Computed values

compound, case, functional, remark, result
"ZnO (hexagonal, P63mc) with 6.25% Se occupancy on the O site (2.6×10²¹ cm⁻³)", "periodic array of neutral dopants, at the undoped r2SCAN lattice, no spin-orbit coupling", LAK on r²SCAN geometries, not checked against measurements; the valence band edge is ill-defined, computed mean energy of the lowest impurity band in the gap (above the valence band edge) 0.07 eV; computed bottom of the lowest impurity band in the gap (above the valence band edge) -0.11 eV; computed top of the lowest impurity band in the gap (above the valence band edge) 0.64 eV; filling of the lowest impurity band in the gap 100 %; share on Se of the lowest impurity band in the gap 26 %; share on Se's neighbors of the lowest impurity band in the gap 22 %
"1.3×10²¹ cm⁻³ Ge-doped SiC (polytype 4H, P63mc, C-site dopant fraction 2.78%)", "periodic array of neutral dopants, site beside 4 Si (quasi-cubic), at the undoped r2SCAN lattice, site symmetry 3m, no spin-orbit coupling", r²SCAN, "not checked against measurements; another form is close in energy, and other methods may prefer it; the valence band edge is ill-defined", computed mean energy of the lowest impurity band in the gap (above the valence band edge) 0.17 eV; computed bottom of the lowest impurity band in the gap (above the valence band edge) -0.08 eV; computed top of the lowest impurity band in the gap (above the valence band edge) 0.68 eV; filling of the lowest impurity band in the gap 100 %; share on Ge of the lowest impurity band in the gap 26 %; share on Ge's neighbors of the lowest impurity band in the gap 17 %
"1.3×10²¹ cm⁻³ Sn-doped SiC (polytype 4H, P63mc, C-site dopant fraction 2.78%)", "periodic array of neutral dopants, site beside 4 Si (hexagonal), at the undoped r2SCAN lattice, site symmetry 3m, no spin-orbit coupling", TASK on r²SCAN geometries, "not checked against measurements; another form is close in energy, and other methods may prefer it; the valence band edge is ill-defined", computed mean energy of the lowest impurity band in the gap (above the valence band edge) 0.41 eV; computed bottom of the lowest impurity band in the gap (above the valence band edge) 0.16 eV; computed top of the lowest impurity band in the gap (above the valence band edge) 0.52 eV; filling of the lowest impurity band in the gap 100 %; share on Sn of the lowest impurity band in the gap 34 %; share on Sn's neighbors of the lowest impurity band in the gap 22 %